Simulation summary

Li2Ba2AsBi (Amm2) by DFT (r2SCAN) → energy of formation -1.10 eV per atom
Ca2GeF8 (C2/m) by DFT (r2SCAN) → energy of formation -3.55 eV per atom
Pb2GeTe4 (P2_1/m) by DFT (PBEsol) → energy of formation -0.14 eV per atom
Pd2Ga3 (P6_3/mmc) by rev-vdW-DF2 → energy of formation -0.44 eV per atom
TaZrSe2 (P6_3/mmc) by hybrid DFT (HSE06) → energy of formation -0.61 eV per atom
Mn2CoPt2Ni3 (Amm2) by PET-OMat-S (machine-learned potential) → energy of formation -0.19 eV per atom
GeSiC3 (R3m) by rev-vdW-DF2 → energy of formation 0.60 eV per atom
SrY2Te4 (P2/m) by PET-OMAD-S (machine-learned potential) → energy of formation -1.51 eV per atom
In8Pb2AsP3 (Pm) by DFT (PBEsol) → energy of formation -0.04 eV per atom
CdPtAu6 (I4/mmm) by MACE-MPA-0 (machine-learned potential) → energy of formation -0.08 eV per atom
InGa3As2Sb2 (Pmm2) by DFT (LDA) (remark: doubtful: it includes the strain energy of another functional's geometry) → energy of formation -0.17 eV per atom
Al8P5Sb3 (Amm2) by DFT (r2SCAN) → energy of formation -0.50 eV per atom
GaAl2Sb3 (P3m1) by DFT (PBEsol) → energy of formation -0.11 eV per atom
ZnPd2Ag (Fm-3m) by DFT (PBEsol) → energy of formation -0.30 eV per atom
Mg5Hg3 (Cmmm) by MACE-MPA-0 (machine-learned potential) → energy of formation -0.19 eV per atom [measured: Mg5Hg3 (P63/mcm): formation enthalpy -217 kJ/mol, or -0.281 eV/atom (298 K, Knudsen effusion mass spectrometry)]
Sn3S4Te2 (P3m1) by HSE06+D3(BJ) (remark: doubtful: it includes the strain energy of another functional's geometry) → energy of formation -0.35 eV per atom